DFT results

Within r²SCAN+rVV10, initially bare Mo(211), after adsorbing 4.1 S per nm² (0.97 nm² cell) (remark: r2SCAN+rVV10's magnetism here may be an artefact) is found to have a mean Bader charge before the modification (surface Mo bonded to 1 S of the added atoms) of 0.05 e, a mean Bader charge after the modification (surface Mo bonded to 1 S of the added atoms) of 0.21 e, a mean length of the intact back bonds to Mo before the modification (surface Mo bonded to 1 S of the added atoms) of 2.704 Å and a mean length of the intact back bonds to Mo after the modification (surface Mo bonded to 1 S of the added atoms) of 2.712 Å.

initially bare Si0.5Ge0.5(100), with buckled dimers (p(2×2)), after adsorbing 6.5 Cl per nm² (1.23 nm² cell) was studied in r²SCAN+rVV10 (remark: one random arrangement of the alloy), where its mean Bader charge before the modification (surface Ge bonded to 1 Cl of the added atoms) equals 0.03 e, its mean Bader charge after the modification (surface Ge bonded to 1 Cl of the added atoms) equals 0.35 e, its mean length of the intact back bonds to Ge, Si before the modification (surface Ge bonded to 1 Cl of the added atoms) equals 2.488 Å and its mean length of the intact back bonds to Ge, Si after the modification (surface Ge bonded to 1 Cl of the added atoms) equals 2.439 Å.

Within r²SCAN+rVV10, the GaN(10-10) surface carrying 8.1 adsorbed chlorine atoms per nm², with no adsorbates beforehand (0.99 nm² surface cell) (remark: a rebuilt layer, which a real surface needn't reach) is found to have a mean Bader charge before the modification (surface Ga bonded to 1 Cl of the added atoms) of 1.62 e, a mean Bader charge after the modification (surface Ga bonded to 1 Cl of the added atoms) of 1.66 e, a mean length of the intact back bonds to N before the modification (surface Ga bonded to 1 Cl of the added atoms) of 1.909 Å and a mean length of the intact back bonds to N after the modification (surface Ga bonded to 1 Cl of the added atoms) of 1.901 Å.

Within r²SCAN+rVV10, 4H-SiC(11-20) dosed from the pristine state to 11.2 adsorbed HF per nm² (1.07 nm² surface cell) (remark: a rebuilt layer, which a real surface needn't reach) is found to have a mean Bader charge before the modification (surface Si bonded to 1 F of the added atoms) of 2.77 e, a mean Bader charge after the modification (surface Si bonded to 1 F of the added atoms) of 3.05 e, a mean length of the intact back bonds to C before the modification (surface Si bonded to 1 F of the added atoms) of 1.805 Å and a mean length of the intact back bonds to C after the modification (surface Si bonded to 1 F of the added atoms) of 1.857 Å.

HBr/Cu2O(111) (7.3 molecules nm⁻² adsorbed on the clean surface) (1.24 nm² surface cell) was studied in r²SCAN+rVV10 (remark: a rebuilt layer, which a real surface needn't reach), where its mean Bader charge before the modification (lifted surface Cu bonded to 3 Br of the added atoms) equals 0.53 e, its mean Bader charge after the modification (lifted surface Cu bonded to 3 Br of the added atoms) equals 0.53 e, its mean length of the intact back bonds to O before the modification (lifted surface Cu bonded to 3 Br of the added atoms) equals 1.802 Å and its mean length of the intact back bonds to O after the modification (lifted surface Cu bonded to 3 Br of the added atoms) equals 2.127 Å.

reconstructed F/NH-containing amorphous Si3N4 with 3.4 nm⁻² of N each substituted by 3 F (1.16 nm² surface cell) was studied in r²SCAN+rVV10 (remark: a rebuilt layer, which a real surface needn't reach; one patch of a glass that a learned potential made), where its mean Bader charge before the modification (lifted surface Si bonded to 2 F of the added atoms) equals 3.23 e, its mean Bader charge after the modification (lifted surface Si bonded to 2 F of the added atoms) equals 3.34 e, its mean length of the intact back bonds to N before the modification (lifted surface Si bonded to 2 F of the added atoms) equals 1.720 Å and its mean length of the intact back bonds to N after the modification (lifted surface Si bonded to 2 F of the added atoms) equals 1.715 Å.

Within r²SCAN+rVV10, Ge(100)-(2×1):H,OH (one OH and one H per dimer, every OH on the same side of the row) after substituting Cl for 2.3 OH per nm² (1.28 nm² surface cell) is found to have a mean Bader charge before the modification (surface Ge bonded to 1 Cl of the added atoms) of 0.53 e, a mean Bader charge after the modification (surface Ge bonded to 1 Cl of the added atoms) of 0.47 e, a mean length of the intact back bonds to Ge before the modification (surface Ge bonded to 1 Cl of the added atoms) of 2.469 Å and a mean length of the intact back bonds to Ge after the modification (surface Ge bonded to 1 Cl of the added atoms) of 2.470 Å.

fluorinated cubic bixbyite Y2O3(111) (initial bridging F density 3.1 nm⁻²) at an adsorbed HF coverage of 3.1 nm⁻² (1.94 nm² surface cell) was studied in r²SCAN+rVV10 (remark: a rebuilt layer, which a real surface needn't reach), where its mean Bader charge before the modification (surface O bonded to 1 H of the added atoms) equals -1.46 e, its mean Bader charge after the modification (surface O bonded to 1 H of the added atoms) equals -1.35 e, its mean length of the intact back bonds to Y before the modification (surface O bonded to 1 H of the added atoms) equals 2.214 Å and its mean length of the intact back bonds to Y after the modification (surface O bonded to 1 H of the added atoms) equals 2.502 Å.

Within r²SCAN+rVV10, initially clean amorphous InGaZnO4 after adsorption of 3.4 HF/nm² (1.16 nm² surface cell) (remark: a rebuilt layer, which a real surface needn't reach; one patch of a glass that a learned potential made) is found to have a mean Bader charge before the modification (surface Zn bonded to 1 F of the added atoms) of 1.28 e, a mean Bader charge after the modification (surface Zn bonded to 1 F of the added atoms) of 1.37 e, a mean length of the intact back bonds to O before the modification (surface Zn bonded to 1 F of the added atoms) of 1.912 Å and a mean length of the intact back bonds to O after the modification (surface Zn bonded to 1 F of the added atoms) of 1.945 Å.

hydroxylated monoclinic ZrO2(001) with 7.5×10¹⁴ bridging OH/cm², after adsorbing 3.7×10¹⁴ HCl/cm² (1.07 nm² surface cell) was studied in r²SCAN+rVV10, where its mean Bader charge before the modification (surface O bonded to 1 H of the added atoms) equals -1.25 e, its mean Bader charge after the modification (surface O bonded to 1 H of the added atoms) equals -1.28 e, its mean length of the intact back bonds to Zr before the modification (surface O bonded to 1 H of the added atoms) equals 1.991 Å and its mean length of the intact back bonds to Zr after the modification (surface O bonded to 1 H of the added atoms) equals 2.094 Å.

the Ag(111) surface carrying 27.8 adsorbed fluorine atoms per nm², with no termination before adsorption (0.86 nm² surface cell) was studied in r²SCAN+rVV10 (remark: a rebuilt layer, which a real surface needn't reach), where its mean Bader charge before the modification (lifted surface Ag bonded to 3 F of the added atoms) equals 0.00 e, its mean Bader charge after the modification (lifted surface Ag bonded to 3 F of the added atoms) equals 0.56 e, its mean length of the intact back bonds to Ag before the modification (lifted surface Ag bonded to 3 F of the added atoms) equals 2.881 Å and its mean length of the intact back bonds to Ag after the modification (lifted surface Ag bonded to 3 F of the added atoms) equals 2.904 Å.

a rearranged bare (010)-oriented beta-Ga2O3 surface that has adsorbed 15.3 × 10¹⁴ HCl molecules/cm² (1.37 nm² surface cell) was studied in r²SCAN+rVV10 (remark: a rebuilt layer, which a real surface needn't reach), where its mean Bader charge before the modification (lifted surface Ga bonded to 2 Cl of the added atoms) equals 1.97 e and its mean length of the intact back bonds to O before the modification (lifted surface Ga bonded to 2 Cl of the added atoms) equals 1.905 Å.

rearranged OH-terminated amorphous SiO2 after adsorption of 0.7 HCl/nm² (1.45 nm² surface cell) was studied in r²SCAN+rVV10 (remark: a rebuilt layer, which a real surface needn't reach; one patch of a glass that a learned potential made), where its mean Bader charge before the modification (surface Si bonded to 1 Cl of the added atoms) equals 3.35 e, its mean Bader charge after the modification (surface Si bonded to 1 Cl of the added atoms) equals 3.29 e, its mean length of the intact back bonds to O before the modification (surface Si bonded to 1 Cl of the added atoms) equals 1.655 Å and its mean length of the intact back bonds to O after the modification (surface Si bonded to 1 Cl of the added atoms) equals 1.631 Å.

a rearranged form of fluorinated α-Al2O3(1-102), with terminal F and bridging F, after adsorbing 3.3 HF per nm² (1.22 nm² surface cell) was studied in r²SCAN+rVV10 (remark: a rebuilt layer, which a real surface needn't reach), where its mean Bader charge before the modification (surface Al bonded to 1 F of the added atoms) equals 2.60 e, its mean Bader charge after the modification (surface Al bonded to 1 F of the added atoms) equals 2.62 e, its mean length of the intact back bonds to F, O before the modification (surface Al bonded to 1 F of the added atoms) equals 1.798 Å and its mean length of the intact back bonds to F, O after the modification (surface Al bonded to 1 F of the added atoms) equals 1.877 Å.

bare TiO2-terminated tetragonal SrTiO3(001) after adsorption of 7.4 HCl per nm² (1.21 nm² surface cell) was studied in r²SCAN+rVV10 (remark: a rebuilt layer, which a real surface needn't reach), where its mean Bader charge before the modification (lifted surface Sr bonded to 4 Cl of the added atoms) equals 1.62 e, its mean Bader charge after the modification (lifted surface Sr bonded to 4 Cl of the added atoms) equals 1.63 e, its mean length of the intact back bonds to O before the modification (lifted surface Sr bonded to 4 Cl of the added atoms) equals 2.671 Å and its mean length of the intact back bonds to O after the modification (lifted surface Sr bonded to 4 Cl of the added atoms) equals 2.829 Å.

Within r²SCAN+rVV10, partially Br-exchanged AlN(10-10) (1.1 NH2 per nm² replaced by Br), originally with one NH2 on each top Al and one H on each top N (0.93 nm² surface cell) is found to have a mean Bader charge before the modification (surface Al bonded to 1 Br of the added atoms) of 2.51 e, a mean Bader charge after the modification (surface Al bonded to 1 Br of the added atoms) of 2.48 e, a mean length of the intact back bonds to N before the modification (surface Al bonded to 1 Br of the added atoms) of 1.898 Å and a mean length of the intact back bonds to N after the modification (surface Al bonded to 1 Br of the added atoms) of 1.875 Å.

TiSi2(C54)(001), rearranged from the bare surface, at 11.5 adsorbed O per nm² (1.57 nm² surface cell) was studied in r²SCAN+rVV10 (remark: a rebuilt layer, which a real surface needn't reach; r2SCAN+rVV10's magnetism here may be an artefact), where its mean Bader charge before the modification (lifted surface Ti bonded to 4 O of the added atoms) equals 1.24 e, its mean Bader charge after the modification (lifted surface Ti bonded to 4 O of the added atoms) equals 2.01 e, its mean length of the intact back bonds to Si before the modification (lifted surface Ti bonded to 4 O of the added atoms) equals 2.641 Å and its mean length of the intact back bonds to Si after the modification (lifted surface Ti bonded to 4 O of the added atoms) equals 2.707 Å.

Within r²SCAN+rVV10, F adsorbed at 15.9 nm⁻² on Ru(0001) bearing a 0.25 ML (2×2) adlayer of hcp-site O (1.01 nm² surface cell) (remark: a rebuilt layer, which a real surface needn't reach) is found to have a mean Bader charge before the modification (surface Ru bonded to 1 F of the added atoms) of 0.16 e.

Within r²SCAN+rVV10, fluorinated anatase TiO2(001) carrying 4.7 atop F per square nanometre, after uptake of 3.1 HF per square nanometre (1.28 nm² surface cell) (remark: a rebuilt layer, which a real surface needn't reach) is found to have a mean Bader charge before the modification (surface Ti bonded to 1 F of the added atoms) of 2.34 e, a mean Bader charge after the modification (surface Ti bonded to 1 F of the added atoms) of 2.40 e, a mean length of the intact back bonds to O before the modification (surface Ti bonded to 1 F of the added atoms) of 1.920 Å and a mean length of the intact back bonds to O after the modification (surface Ti bonded to 1 F of the added atoms) of 1.934 Å.

Within r²SCAN+rVV10, initially bare Pd(111), after adsorbing 7.6 Br per nm² (0.79 nm² cell) (remark: a rebuilt layer, which a real surface needn't reach; its electronic state is in doubt; r2SCAN+rVV10's magnetism here may be an artefact) is found to have a mean Bader charge before the modification (surface Pd bonded to 1 Br of the added atoms) of -0.04 e, a mean Bader charge after the modification (surface Pd bonded to 1 Br of the added atoms) of 0.10 e, a mean length of the intact back bonds to Pd before the modification (surface Pd bonded to 1 Br of the added atoms) of 2.754 Å and a mean length of the intact back bonds to Pd after the modification (surface Pd bonded to 1 Br of the added atoms) of 2.762 Å.